Simulation summary

formula; symmetry; method; static relative permittivity
C2MgN2S2; C2/m, #12; r2SCAN+rVV10; 6